{"formula": "TaTiNb2O8", "sg": "Pmmm, #47", "xc": "MACE-MPA-0 (machine-learned potential)", "shear modulus (Hill average) [GPa]": 73.39, "Young's modulus (Hill average) [GPa]": 197.2, "highest zone-centre vibration of the computed cell [cm⁻¹]": 633.3, "Poisson's ratio (Hill average)": 0.344, "longitudinal speed of sound in a polycrystal [km/s]": 6.985, "transverse speed of sound in a polycrystal [km/s]": 3.410}
{"formula": "Al5GaN6", "sg": "C2/m, #12", "xc": "PET-OMAD-S (machine-learned potential)", "shear modulus (Hill average) [GPa]": 197.3, "Young's modulus (Hill average) [GPa]": 471.2, "highest zone-centre vibration of the computed cell [cm⁻¹]": 785.8, "Poisson's ratio (Hill average)": 0.194, "longitudinal speed of sound in a polycrystal [km/s]": 10.50, "transverse speed of sound in a polycrystal [km/s]": 6.474}
{"formula": "Ga6As5Sb", "sg": "R3", "xc": "GFN1-xTB (tight binding)", "shear modulus (Hill average) [GPa]": 27.71, "Young's modulus (Hill average) [GPa]": 71.34, "elastic constant C11 [GPa]": 95.92, "elastic constant C12 [GPa]": 41.56, "elastic constant C13 [GPa]": 28.15, "elastic constant C33 [GPa]": 116.3}
{"formula": "WMo6", "sg": "C2/m, #12", "xc": "EAM (force field)", "shear modulus (Hill average) [GPa]": 128.9, "Young's modulus (Hill average) [GPa]": 335.7, "Poisson's ratio (Hill average)": 0.302, "longitudinal speed of sound in a polycrystal [km/s]": 6.296, "transverse speed of sound in a polycrystal [km/s]": 3.351, "elastic Debye temperature [K]": 445.2}
{"formula": "ordered In0.5Ga0.5Te", "sg": "P-6m2, #187", "xc": "MACE-MPA-0+D3(BJ) (machine-learned potential)", "shear modulus (Hill average) [GPa]": 11.98, "Young's modulus (Hill average) [GPa]": 30.49, "elastic constant C11 [GPa]": 54.13, "elastic constant C12 [GPa]": 21.35, "elastic constant C13 [GPa]": 8.17, "elastic constant C33 [GPa]": 30.27}
{"formula": "RbKCu2O4", "sg": "Amm2", "xc": "MACE-MPA-0+D3(BJ) (machine-learned potential)", "remark": "doubtful: it relaxed to a cell whose proportions differ from the given one's by over 8%", "shear modulus (Hill average) [GPa]": 16.89, "Young's modulus (Hill average) [GPa]": 44.29, "Poisson's ratio (Hill average)": 0.311, "longitudinal speed of sound in a polycrystal [km/s]": 4.123, "transverse speed of sound in a polycrystal [km/s]": 2.160, "elastic Debye temperature [K]": 274.0}
{"formula": "Ta5VC6", "sg": "C2/m, #12", "xc": "PET-MAD-S 1.6 (machine-learned potential)", "shear modulus (Hill average) [GPa]": 146.7, "Young's modulus (Hill average) [GPa]": 368.8, "Poisson's ratio (Hill average)": 0.257, "longitudinal speed of sound in a polycrystal [km/s]": 5.829, "transverse speed of sound in a polycrystal [km/s]": 3.335, "elastic Debye temperature [K]": 499.4}
{"formula": "BaSrZnTeO6", "sg": "F-43m", "xc": "PBEsol", "shear modulus (Hill average) [GPa]": 67.84, "Young's modulus (Hill average) [GPa]": 174.6, "highest zone-centre vibration of the computed cell [cm⁻¹]": 717.5, "Poisson's ratio (Hill average)": 0.287, "longitudinal speed of sound in a polycrystal [km/s]": 5.863, "transverse speed of sound in a polycrystal [km/s]": 3.205}